Simulation summary

## hydroxylated m-ZrO2(-111) with 4.5 bridging OH/nm², reaction C4H9S* + H* → BuSH at a full inhibitor layer of butanethiol (bound by BuSH + OH* → C4H9S* + H2O; 3.0 per nm²), 1.33 nm² supercell
transition-state theory on rev-vdW-DF2//r2SCAN+rVV10 results
remark: r2SCAN+rVV10 missed its lab check on layers' densities and losses
Arrhenius activation energy of the forward reaction (250 °C): 0.74 eV
log10 of the rate constant of the forward reaction in s⁻¹ (250 °C): 6.0
log10 of the reverse rate constant in s⁻¹ (250 °C): 12.6
Arrhenius activation energy of desorption of the gaseous product (250 °C): 0.84 eV
log10 of the rate constant of desorption of the gaseous product in s⁻¹ (250 °C): 9.7

## a-HfO2 (6.7 OH/nm²), reaction O-H* + HfCpCl3 → O-Hf(C5H5)Cl2* + HCl (HfCpCl3 = trichloro(cyclopentadienyl)hafnium), A = 1.19 nm², P = 10 Pa
transition-state theory on ωB97M-V//r2SCAN+rVV10 results
remark: r2SCAN+rVV10 missed its lab check on sticking probabilities; from a constrained structure, not a true saddle; one patch of a glass that a learned potential made; with estimated vibrations
log10 of the net rate per site in s⁻¹, ignoring competing reactions (150 °C): -3.3
log10 of the net rate per site in s⁻¹, ignoring competing reactions (250 °C): -0.3
log10 of the net rate per site in s⁻¹, ignoring competing reactions (350 °C): 1.8
log10 of the net rate per site in s⁻¹, ignoring competing reactions (450 °C): 3.2

## TiB2 (titanium boride) (space group P6/mmm, hexagonal), Co_B, chemical potentials bounded by the elemental phases or spontaneous vacancy formation, competing compounds not considered
DFT (r2SCAN) results
remark: not checked against measurements; may not be converged with the cell's size
solution energy (Ti-rich, Co from bulk Co): 2.21 eV
solution energy (B-rich, Co from bulk Co): 3.89 eV

## the gas-phase dissociation MoCpH(CO)2 → MoCpH(CO) + CO
PBE0-D3(BJ)//ωB97X-D3(BJ) results
remark: not checked against measurements; a ground state's spin is unsure
bond dissociation energy at 0 K: 2.25 eV

## N_O defect in a-Ga-Zn-O (Ga/Zn = 5/1), Ga–O bond distances of 1.84, 1.92 and 1.96 Å at this oxygen site before the defect is introduced
HSE06 (relaxed in HSE06) results
remark: a learned potential made the glass; not checked against measurements, and a related check on crystals missed; one site in one model
effective correlation energy U: 0.55 eV

## amorphous Ga-Zn oxide (Ga:Zn = 2:1), Ga atom (bonded to 4 O; 3.34 Å from the defect) at an O vacancy (charge 0; the missing O was bonded to 2 Ga and 1 Zn; nearest metals Ga at 1.5 Å, Ga at 1.7 Å, Zn at 2.2 Å, Ga at 3.2 Å and Ga at 3.3 Å)
HSE06 on r2SCAN geometries results
remark: such values missed their lab check; a learned potential made the glass
quadrupole coupling C_Q of ⁷¹Ga: -13.4 MHz

## amorphous InGaZnO4 of low density (5.24 g/cm³), In atom (bonded to 5 O; 3.92 Å from the defect) at an O vacancy (charge +2; the missing O was bonded to 2 Ga and 1 Zn; nearest metals Zn at 2.3 Å, Ga at 2.5 Å, Ga at 2.7 Å, In at 3.3 Å and Ga at 3.8 Å)
HSE06 on r2SCAN geometries results
remark: such values missed their lab check, which had only other elements; a learned potential made the glass; includes a lasting rearrangement of the glass
quadrupole coupling C_Q of ¹¹⁵In: 287 MHz

## reaction AlH3(N(CH3)3)* → AlH3* + N(CH3)3* on Al-terminated θ-CuAl2(001) precovered with 2.2 acac per nm², 1.83 nm² cell, acac: acetylacetonate
harmonic transition-state theory on r2SCAN+rVV10//rev-vdW-DF2 results
remark: the same calculation in rev-vdW-DF2 missed its lab check on clean surfaces' barriers; the surface itself rearranges; the layer rearranges into a higher form than its reference, and a lower one may exist; the layer has a lower arrangement that the search missed; only an estimate, as no saddle converged; may be too fast, as any rise to the separated fragments isn't counted
log10 of the forward rate constant in s⁻¹ (200 °C): 1.6
log10 of the forward rate constant in s⁻¹ (300 °C): 3.8
log10 of the forward rate constant in s⁻¹ (400 °C): 5.3

## HfZrO4 (space group Pc), vacancy of O next to interstitial H, polar orthorhombic phase, Hf and Zr in alternate (001) planes, charge +1, at a 3-fold site of O, C1 symmetry, local vibrational mode: the 2nd highest of 3
HSE06 at r2SCAN's lattice results
remark: the H fills the vacancy; the structure may be metastable in r2SCAN
harmonic wavenumber: 976 cm-1

## one hafnium atom on free-standing monolayer 1H-WSe2 with one tungsten vacancy, relaxed adsorption configuration, approached from below
r2SCAN+rVV10 results
Bader charge of Hf: 1.86 e
Hirshfeld moment of Hf: 0.19 μB
net spin moment: 2 μB
shortest Hf-Se distance: 2.61 Å
shortest Hf-W distance: 3.30 Å

## gaseous SiCl3(OPh)⁻, doublet, anion of: trichloro(phenoxy)silane
ωB97X-D3(BJ) results
largest Cl-Si-O angle: 106 degrees

## hydroxylated bixbyite In2O3(111) surface with 3.4 bridging OH/nm², gain peak (mostly the umbrella of CH3 bonded to Si; the lower in wavenumber of 2 such) in the infrared difference spectrum (after less before, reacting groups only, field normal to the surface, 20 cm-1 line width) of the step O-H* + SiMe3(NMe2) → O-SiMe3* + HNMe2, cell area 1.8 nm²
r2SCAN+rVV10 results
remark: such values missed their lab check in r2SCAN+rVV10; noisy force constants; the product may have lower forms
harmonic wavenumber: 1248 cm-1

## Ag monomer at an A step, the kind with square microfacets, on Ag(111)
transition-state theory on r2SCAN+rVV10 results
remark: this method missed its lab check on barriers; the prefactor is assumed, and may be tenfold off
rate per path of descending the step by exchange (25 °C): 3.7e+06 s⁻¹
rate per path of descending the step by exchange (100 °C): 4.8e+07 s⁻¹
rate per path of descending the step by exchange (250 °C): 9e+08 s⁻¹
rate per path of descending the step by exchange (400 °C): 4.6e+09 s⁻¹

## N substituting for O, with F added, near the a-Al2O3/a-InGaZnO4 interface, z = 6.5 Å into amorphous InGaZnO4, with z = 0 at interface 1
hybrid DFT (HSE06) results
remark: one site in one model; includes a wider rearrangement of the stack; its depth differs with its charge; not checked against measurements
binding energy (positive if bound) relative to a free F atom (charge +3 before and after): 3.28 eV
binding energy (positive if bound) relative to a free F atom (charge +1 before and after): 3.04 eV

## cubic perovskite CsAuCl3, at the r2SCAN equilibrium geometry
LAK + Boltzmann transport with a constant mean free path results
remark: the same calculation in r2SCAN missed its lab check; without dispersion, so weakly bound layers or chains may lie too far apart
apparent carrier density from the size of the mean Hall coefficient at 295 K: 1.26 ×10²² cm⁻³
Hall mobility at 295 K per nm of mean free path: 1.61 cm²/(V s)

## Al2O3 (aluminum oxide), O PKA, corundum, CN = 4 (Al), 190 atoms, 0 K, one run with E_PKA = 42.8 eV, directed ≈3° off a bond toward that neighbor, 3° off a PKA-to-ligand vector, 120° off [0001], impact parameter b = 0.1 Å to Al 1.9 Å ahead
r2SCAN molecular dynamics results
time of the highest potential energy: 50.7 fs
distance of the struck atom from its site (at the highest potential energy): 0.88 Å
closest Al-Al approach in the cell: 2.00 Å
closest Al-O approach in the cell: 1.03 Å
closest O-O approach in the cell: 1.53 Å